DFT results

Task: estimate the PBEsol on HSE06 geometries result for a Si monovacancy in β-Si3N4 (charge -3, spin 1/2, about Cs symmetry, nucleus: N with 3 Si at 1.72 to 1.78 Å, 2.83 Å from the atom with the most spin).
Answer: isotropic ¹⁴N hyperfine coupling a 2.95 MHz, axial ¹⁴N hyperfine coupling b (A∥ = a + 2b) 0.82 MHz, quadrupole coupling eQVzz/h of ¹⁴N -2.54 MHz and net spin on the atom (in its Voronoi cell) 0.014 electrons